First-principles data

Crystal  System  Theory  Remark  Result
vacuum-separated HfO2 (011) slab containing 12 cation layers and constructed from the monoclinic structure (space group P21/c)  without adsorbed species  one-shot HSE06 on r2SCAN+rVV10 orbitals and geometries  this method missed its lab check; the k-mesh can miss a band edge  ionisation energy I from bulk Ev (mean of top and bottom faces) 7.09 eV
freestanding (001)-oriented Hf0.5Zr0.5O2 thin film 12 cation layers thick, cut from the ferroelectric orthorhombic Pca2_1 phase  polarization along c, alternating Hf and Zr planes, 1 F⁻ adsorbed on the positive surface and as many O replaced by F on the negative surface per 26 Å² cell  r2SCAN+rVV10  the same calculation in HSE06 missed its lab check; the k-mesh can miss a band edge  depth of the bulk valence band maximum below the vacuum level of the positive polar face 6.92 eV; ionization energy from the bulk VBM at the negative polar surface 7.37 eV
unsupported (001) nanosheet comprising 2 cationic layers of orthorhombic Pbcn-ZrO2  indexed with a = 5.0 Å, b = 5.6 Å, c = 5.2 Å, no adsorbates  r2SCAN+rVV10  not checked against measurements; the Pbcn crystal isn't quite a minimum; the film left that phase as it relaxed, and what it became depends on the search; the k-mesh can miss a band edge  IP (average of both sides) 7.13 eV; electron affinity averaged over both surfaces 2.62 eV; calculated bandgap (counting any surface states) 4.51 eV